First-principles data

Within HISS, Ni3Sn2Sb (space group Cmcm) is found to have a calculated band-gap energy of 0.00 eV.
Within DFT (PBEsol), lanthanum orthoantimonate (001) (space group I4_1/a) (film 11.6 angstroms in thickness) is found to have a surface energy per unit area of 0.82 J/m^2.
Within PBEsol+DMFT, VWAsP (010) (space group Pmn2_1) (film 5.7 angstroms in thickness) is found to have a highest long-lived on-site d-electron moment in the paramagnetic (PM) phase of 0.412 μ_B, a largest instantaneous d-shell magnetic moment of 1.906 μ_B and a quasiparticle mass enhancement of 1.253.
A neutral Mg vacancy in MgAu5As (space group P4/mmm) (28-atom cell) was studied in HISS, where its DOS within ~0.4 eV of E_F equals 0.295 states/eV per atom.
Within r2SCAN meta-GGA, a Cl dopant on a Se site (Cl_{Se}) (site 4 of 6) in CaAsSe3 (space group P1) (substitution level 1/18) (remark: doubtful: the cell, or its vacuum, may be too small for this result) is found to have a calculated maximum bandgap in the neighbourhood of the Fermi energy of 0.480 eV.
Within HSE06 hybrid DFT, I substituting for Se (site 3 of 4) in a sheet of PtSSe (1 in 12) is found to have a calculated maximum bandgap in the neighbourhood of the Fermi energy of 1.586 eV and a calculated highest occupied to lowest unoccupied eigenvalue gap of 0.000 eV.
LiCrGe2O6 (001) (space group C2/c) (film 5.1 angstroms in thickness) was studied in HISS, where its ionization potential equals 8.05 eV.
AuAg2 (space group Fddd) was studied in r2SCAN meta-GGA, where its lattice parameter a equals 5.896 Å, its unit-cell parameter b equals 5.899 Å and its cell parameter along the c axis equals 23.97 Å.
In3GaP4 (100) (space group I-42m) (film 8.7 angstroms in thickness) was studied in MS-PBEl, where its conduction band minimum below the vacuum level equals 4.03 eV.
Within mBEEF, InAlGa2P3As (space group Pm) is found to have a mean atomic volume of 22.3 Å3/atom.
In substituting for Cd (site 1 of 3) in Mg3Cd3Se2Te4 (space group P3m1) (1 in 9) was studied in MS0 (remark: doubtful: the moment doesn't fit the electron count, so bands are partly filled on this k-mesh), where its calculated maximum bandgap in the neighbourhood of the Fermi energy equals 0.866 eV and its calculated highest occupied to lowest unoccupied eigenvalue gap equals 0.000 eV.
A Sr dopant on a La site (Sr_{La}) in double perovskite MgLa2GeO6 (substitution level 1/6) was studied in mTASK, where its calculated highest occupied to lowest unoccupied eigenvalue gap equals 0.000 eV.
Within r2SCAN meta-GGA, LiTl2TiCl6 (space group R-3) (remark: doubtful: the run may have ended in a false, metastable or unconverged electronic or spin state) is found to have a DOS within ~0.4 eV of E_F of 0.289 states/eV per atom, a spin polarization near E_F of 99.95 % and a maximum local spin moment of 0.880 μ_B.
A Zn dopant on an Al site (Zn_{Al}) (site 1 of 2) in Ga2Al3N5 (space group I4/mmm) (substitution level 1/15) was studied in r2SCAN meta-GGA (remark: doubtful: the moment doesn't fit the electron count, so bands are partly filled on this k-mesh), where its M_tot per cell equals 0.704 μ_B and its maximum local spin moment equals 0.059 μ_B.
A Zn dopant on a Cu site (Zn_{Cu}) (7-fold site) in SrHfCu4Al2 (space group P-6m2) (substitution level 1/16) was studied in r2SCAN meta-GGA, where its DOS within ~0.4 eV of E_F equals 0.409 states/eV per atom.
Within vdW-DF3-opt1, a Pb dopant on a Ti site (Pb_{Ti}) in Ba2TiNbO6 (space group Fm-3m) (substitution level 1/4) is found to have a DOS within ~0.4 eV of E_F of 0.124 states/eV per atom.
Pb2SnS2Se (space group P-3m1) was studied in HSE06 hybrid DFT, where its calculated band-gap energy equals 0.40 eV.
Within TM, a neutral Pd vacancy in PtPdAuBi (space group F-43m) (32-atom cell) (remark: doubtful) is found to have a DOS within ~0.4 eV of E_F of 0.392 states/eV per atom.
Within DFT (PBEsol), BaRu2O6 (space group Pbam) (remark: without LO-TO splitting) is found to have a highest Γ-point phonon frequency of 676 cm^-1.
Within DFT (PBEsol), the neutral Pt vacancy (Vac_{Pt}) (site 2 of 5) in VPt14Ni (space group P4/mmm) (supercell size: 32 atoms, reference: pure elements) is found to have a formation enthalpy of 1.02 eV.
Pt2PdSi4 (10-11) (space group R-3m) (film 9.9 angstroms in thickness) was studied in GAM (remark: doubtful: it includes the strain energy of another functional's geometry), where its surface energy per unit area equals 0.74 J/m^2.
Y2BiSbO6 (space group R3) was studied in WC (remark: doubtful: it includes the strain energy of another functional's geometry), where its mixing energy relative to YBiO3 and YSbO3 in the R3c structure equals 21.83 meV atom⁻¹.
A neutral Sn vacancy in CuSnSb2 (space group I-42d) (32-atom cell) was studied in HSE06 hybrid DFT, where its DOS within ~0.4 eV of E_F equals 0.420 states/eV per atom.
Within vdW-DF, Y2Ag2ZrTiS8 (space group C2/m) is found to have a calculated band-gap energy of 0.33 eV.